Compound & Space group & System & Theory & Result & observed \\
\hline
TiSi5C6 & R3 & - & GGA-PBEsol & volume 10.7 Å³ per atom & - \\
orthorhombic tridymite (SiO2) & C2221 & -2% uniaxial strain along [001] & PBEsol0 & theoretical band gap 8.21 eV & unstrained SiO2 (amorphous, fused silica): band gap = 8.9 eV \\
Sr₂AuAs & Fm3̄m, #225 & - & optB88-vdW & volume 27.5 Å³ per atom & - \\
Cd₂YBiO₆ & R3, #146 & - & GGA-PBEsol & lowest optical phonon at the zone centre (negative if imaginary) 89.40 cm⁻¹ & - \\